DFT results

## hydrogenated amorphous silicon carbonitride (SiCN:H) with 39% H (modelled as Si36N22C28H54), reaction Si-CH3 + HF → Si-F + CH4 of one molecule with one Si-CH3 bond, at one 1.85 Å bond picked for a low product, with the attacked Si bonded to 2 N and 2 C, and the leaving C to 3 H and 1 Si at angles of 108°, 110° and 114° to the bond, with the molecule beside it, before it reacts
r2SCAN+rVV10 results
remark: the glass is a bond-switching model
net atomic charge on the attacked Si (Bader): 2.95 e
Bader charge of the leaving carbon: -0.76 e
Bader charge of the molecule-derived F: -0.80 e
partial charge (Bader) on the transferred H: 0.71 e

## SiO2 (amorphous, low density), reaction Si-O + H2O → Si-OH + H-O of one molecule with one Si-O bond, at one 1.63 Å bond picked for a low transition state and for a low product, with the attacked Si bonded to 4 O, and the leaving O to 2 Si at an angle of 160° to the bond, in the product
r2SCAN+rVV10 results
remark: the glass is a bond-switching model
net atomic charge on the attacked Si (Bader): 3.26 e
Bader charge of the leaving oxygen: -1.47 e
Bader charge of the molecule-derived O: -1.46 e
partial charge (Bader) on the transferred H: 0.65 e

## amorphous Si40C44H60 (SiC:H, [H] = 42 at.%), reaction Si-H + NH3 → Si-NH2 + H2 of one molecule with one Si-H bond, at one 1.5 Å bond picked for a low transition state, with the attacked Si bonded to 1 H and 3 C, and the leaving H to 1 Si, in the product
r2SCAN+rVV10 results
remark: the glass is a bond-switching model
net atomic charge on the attacked Si (Bader): 2.84 e
Bader charge of the molecule-derived N: -1.58 e

## hydrogenated silicon nitride glass (SiN:H, H atomic fraction 20%) represented by Si44N62H26, reaction Si-H + HBr → Si-Br + H2 of one molecule with one Si-H bond, at one 1.47 Å bond picked as typical, with the attacked Si bonded to 1 H and 3 N, and the leaving H to 1 Si, before the molecule comes
r2SCAN+rVV10 results
remark: the glass is a bond-switching model
net atomic charge on the attacked Si (Bader): 2.98 e
Bader charge of the leaving hydrogen: -0.68 e

## Si27C18O45H54 supercell representing low-k OSG (SiCOH) with 2 terminal methyls per 3 Si, reaction Si-O + NH3 → Si-NH2 + H-O of one molecule with one Si-O bond, molecule alongside, prior to cleavage of one 1.63 Å bond chosen for its low-lying saddle point, between the attacked Si (bonded to 4 O) and the leaving O (bonded to 2 Si, angle at O 126°)
r2SCAN+rVV10 results
remark: the glass is a bond-switching model
net atomic charge on the attacked Si (Bader): 3.26 e
Bader charge of the leaving oxygen: -1.64 e
Bader charge of the molecule-derived N: -1.18 e
partial charge (Bader) on the transferred H: 0.40 e

## amorphous SiBCN with 8 at.% H (Si28B24N54C8H10 model), reaction Si-C + NH3 → Si-NH2 + H-C of one molecule with one Si-C bond, at one 1.77 Å bond picked for a low transition state and for a low product, with the attacked Si bonded to 2 N and 1 C, and the leaving C to 1 B and 2 Si at angles of 110° and 117° to the bond, at the transition state
r2SCAN+rVV10 results
remark: the glass is a bond-switching model; the attacked bond doesn't fully break
net atomic charge on the attacked Si (Bader): 3.00 e
Bader charge of the leaving carbon: -2.46 e
Bader charge of the molecule-derived N: -1.60 e
partial charge (Bader) on the transferred H: 0.36 e

## organosilicate glass (SiCOH) with CH2 as a quarter of its bridges (modelled as Si32C16O48H32), reaction Si-C + H2 → Si-H + H-C of one molecule with one Si-C bond, at one 1.87 Å bond picked for a low product, with the attacked Si bonded to 2 O and 2 C, and the leaving C to 2 H and 2 Si at angles of 107°, 111° and 116° to the bond, before the molecule comes
r2SCAN+rVV10 results
remark: the glass is a bond-switching model
net atomic charge on the attacked Si (Bader): 3.03 e
Bader charge of the leaving carbon: -1.46 e

## carbon-doped oxide (SiCOH) with one CH3 for every three Si (amorphous Si30C10O55H30 model), reaction Si-O + HCl → Si-Cl + H-O of one molecule with one Si-O bond, reactant complex at a single typical site: bond length 1.63 Å, Si under attack with 3 O and 1 C neighbors, departing O with 2 Si neighbors and a bond angle of 144°
r2SCAN+rVV10 results
remark: the glass is a bond-switching model
net atomic charge on the attacked Si (Bader): 3.15 e
Bader charge of the leaving oxygen: -1.64 e
Bader charge of the molecule-derived Cl: -0.44 e
partial charge (Bader) on the transferred H: 0.41 e

## amorphous SiO2 with one OH group to six Si (modelled as Si36O75H6), reaction Si-OH + NH3 → Si-NH2 + H2O of one molecule with one Si-OH bond, at one 1.61 Å bond picked as typical, with the attacked Si bonded to 4 O, and the leaving O to 1 H and 1 Si at an angle of 125° to the bond, before the molecule comes
r2SCAN+rVV10 results
remark: the glass is a bond-switching model
net atomic charge on the attacked Si (Bader): 3.27 e
Bader charge of the leaving oxygen: -1.47 e

## amorphous SiOCN with 11 at.% H (Si40O40N18C10H14 model), reaction Si-N + HF → Si-F + H-N of one molecule with one Si-N bond, at one 1.72 Å bond picked as typical, with the attacked Si bonded to 2 O and 2 N, and the leaving N to 3 Si at angles of 118° and 118° to the bond, at the transition state
r2SCAN+rVV10 results
remark: the glass is a bond-switching model; other bonds change too; the highest of 2 saddles; the attacked bond doesn't fully break
net atomic charge on the attacked Si (Bader): 3.20 e
Bader charge of the leaving nitrogen: -2.06 e
Bader charge of the molecule-derived F: -0.85 e
partial charge (Bader) on the transferred H: 0.47 e